First-principles data

DFT (PBEsol) gives a neutral Co interstitial in Y4Co4Ga (C2/m) (27-atom cell, from the pure elements) an E_form of 1.3 eV. r²SCAN+D3(BJ)-ATM predicts that rhombohedral RbScS2(11-20) (R-3m) (slab thickness = 11.4 Å) has a specific surface energy of 0.7 J m⁻². DFT (PBEsol) predicts that the neutral Vac_Pb defect (site 2 of 5) in monoclinic Pb5Sn3SeTe7 (Cm) (vs. pure elements, 48 atoms/cell) has an E_form of 1.5 eV. MS0 predicts that the Mo_Ti defect in tetragonal TiTaSn4 (I4/mcm) (1 in every 4 substituted) has a N(E) within ~0.4 eV of EF of 0.588 states/eV per atom.